Simulation summary

DFT (PBEsol) predicts that diamond cubic Si has an isotropic shear modulus μ (Hill approximation) of 61.43 GPa, a Hill-averaged Young's modulus of 151.3 GPa, an elastic modulus C$_{11}$ of 156.5 GPa, an elastic modulus C$_{12}$ of 62.41 GPa and an elastic modulus C$_{44}$ of 73.44 GPa. Experiment gives it a shear modulus of 66.6 GPa (isotropic aggregate from single-crystal elastic constants), a Young's modulus of 179 GPa (single crystal, 298 K, whisker), a C11 of 165.7 GPa (single crystal, 298 K, adiabatic), a C12 of 64 GPa (cubic, single crystal, 298 K) and a C44 of 80 GPa (cubic).
r²SCAN+D3(BJ) predicts that a free-standing 2D crystal of HfZrS$_{4}$ [C2/m] (2-layer slab) has an electron affinity χ of 5.24 eV.
PBE+D3(BJ) gives a free-standing 2D crystal of HfZrS$_{2}$Te$_{2}$ [Pm] (1L nanosheet) a ΔH$_{f}$ of -1.15 eV atom⁻¹.
r2SCAN meta-GGA gives TiNb$_{2}$N$_{3}$ [Cmcm] a ΔH$_{f}$ of -1.47 eV atom⁻¹.
DFT-LDA predicts that the O$_{N}$ defect (site 3 of 16) in Si$_{9}$Ge$_{3}$N$_{16}$ [P1] (1-in-16 replacement) has a substitution energy E$_{sub}$ of 0.79 eV.
DFT (PBEsol) gives a (11-20)-oriented surface of PdAg$_{3}$ [P-6m2] (film thickness 5.6 Å) a WF of 4.34 eV.
r2SCAN meta-GGA predicts that Al$_{5}$In$_{3}$Ga$_{2}$As$_{10}$ [Pm] has a hole effective mass (harmonic mean over directions) of 0.192 m0 and a formation energy referenced to the Cm phases of In$_{4}$GaAs$_{5}$ and Al$_{4}$GaAs$_{5}$ of 7.353 meV per atom.
r2SCAN meta-GGA gives the neutral Ti$_{Nb}$ defect in TiNbC$_{2}$ [R-3m] (28-atom supercell) a density of electronic states g(E) within roughly 0.4 eV on either side of the Fermi level of 0.285 states/eV per atom.
DFT (PBEsol) predicts that a (11-20)-oriented surface of FeCo [P-6m2] (film thickness 7.3 Å) (remark: doubtful) has a density of electronic states g(E) within roughly 0.2 eV on either side of the Fermi level of 2.481 states/eV per atom.
DFT (PBEsol) predicts that the (010) surface of HfTiSi4 [Amm2] (3.6 Å film) has a surface energy σ of 2.24 J/m^2.
r2SCAN meta-GGA predicts that a free-standing 2D crystal of Ga$_{2}$TeSe (remark: doubtful) has an electron affinity χ of 3.93 eV.
DFT-LDA predicts that the (100) surface of Ga2AlSb3 [Imm2] (8.8 Å film) has an IP of 4.74 eV.
LAK predicts that CaPbMg4S6O24 [P-3] has an effective mass of electrons of 3.41 m0.
r²SCAN+D3(BJ) predicts that WMoS$_{2}$Te$_{2}$ [Cm] has an average spacing between neighboring layers of 6.580 Å.
DFT (PBEsol) predicts that the Ge$_{As}$ defect in In$_{3}$NPAs [P3m1] (1-in-9 replacement) has a density of electronic states g(E) within roughly 0.4 eV on either side of the Fermi level of 0.123 states/eV per atom.
PBE+D3(BJ) predicts that the (100) surface of SnGeO4 [Pmn21] (9.3 Å film) has an electron affinity χ of 6.31 eV.
DFT (PBEsol) gives Si$_{5}$CGe$_{4}$ [R3m] (remark: without LO-TO splitting) a maximum zone-center phonon frequency (no LO-TO splitting) of 625 1/cm.
LDA+U predicts that a (010)-oriented surface of Li$_{2}$MnO$_{2}$F [Cc] (film thickness 8.7 Å) has a largest single-site spin moment (m$_{max}$) of 3.736 Bohr magnetons.
DFT (PBEsol) predicts that Pd$_{4}$Ni$_{2}$Sn$_{3}$ [Amm2] has a theoretical band gap E$_{g}$ of 0.00 eV.
PBE+D3(BJ) predicts that a sheet of CuScAsCl [R3m] (1 layer) has a magnetic moment of 0.16 μ_B/atom.
DFT (PBEsol) predicts that the neutral V$_{N}$ defect (site 1 of 3) in Sc$_{4}$InN$_{5}$ [R-3m] (30-atom supercell) has an average nearest-neighbor outward relaxation at the defect site of 0.044 Å and a maximum displacement of a host atom from its unrelaxed position of 0.117 Å.
DFT (PBEsol) gives the (11-20) surface of Cd2Be2S3Te [P3m1] (5.9 Å film) an IP of 5.63 eV.
PBE+D3(BJ) predicts that the neutral Se$_{S}$ defect in Pt$_{3}$SSe$_{5}$ [P3m1] (36-site supercell, all Δμ = 0 relative to the elemental phases) has a ΔE$_{f}$ of 0.05 eV.
DFT (PBEsol) predicts that CdMnSSe [R3m] (remark: not the ground state; doubtful) has a density of electronic states g(E) within roughly 0.2 eV on either side of the Fermi level of 0.181 states/eV per atom and a spin polarization near the Fermi level of 38.67 %.
PET-OMat-S (machine-learned potential) gives a (11-20)-oriented surface of NiPt [P-6m2] (film thickness 5.4 Å) a surface energy σ of 2.14 J/m^2.
DFT (PBE) predicts that the Sb$_{Ge}$ defect (next to 1 Se and 5 Te) in Sn$_{4}$Ge$_{2}$Se$_{3}$Te$_{3}$ [Pm] (1-in-4 replacement) (remark: doubtful: it includes the strain energy of another functional's geometry) has a substitution energy E$_{sub}$ of 0.59 eV.
DFT (PBE) predicts that the (101) surface of beta-BaZn2As2 [I4/mmm] (3.9 Å film) has an electron affinity χ of 2.87 eV.
DFT (PBEsol) gives In$_{3}$PAs$_{2}$ [C2] (remark: doubtful: it includes the strain energy of another functional's geometry) a ΔH$_{f}$ of -0.19 eV atom⁻¹.
DFT-LDA gives a (110)-oriented surface of rock salt TiN [Fm-3m] (film thickness 5.9 Å) a density of electronic states g(E) within roughly 0.2 eV on either side of the Fermi level of 0.496 states/eV per atom.
r²SCAN+D3(BJ) gives a free-standing 2D crystal of As$_{2}$O$_{3}$ [Fdd2] (1L nanosheet) an electron affinity χ of 1.81 eV.
DFT (PBEsol) gives Ta substituting for W (site 2 of 3) in W3MoO12 [P4] (1 in 6) (remark: doubtful) a change in cell volume per atom of 3.860 %.
DFT-LDA predicts that a (11-20)-oriented surface of GaAlAsSb [P3m1] (film thickness 4.2 Å) (remark: doubtful: it includes the strain energy of another functional's geometry) has a surface energy σ of 0.53 J/m^2.